compound; space group; system; method; work function [eV]
AlSc5; Cmmm; (110) facet, Sc termination above Sc and Al; r²SCAN; 2.92